DFT results

1. a shorted capacitor of polar (Pca21) Hf0.5Zr0.5O2 (001) between RuAl(110) electrodes, 6 cation planes thick, ordered alloy, CsCl-type RuAl strained to fit the film, abrupt single-domain model, polarization counted from cubic fluorite, at the interface that the polarization points away from: r2SCAN+rVV10 (remark: not checked against measurements) areal density of contacts from the film's O to the electrode's Al 7.6 per nm², shortest length of contacts from the film's O to the electrode's Al 1.83 Å, mean length of contacts from the film's O to the electrode's Al 1.86 Å, areal density of contacts from the film's O to the electrode's Ru 11.4 per nm², shortest length of contacts from the film's O to the electrode's Ru 2.14 Å, mean length of contacts from the film's O to the electrode's Ru 2.22 Å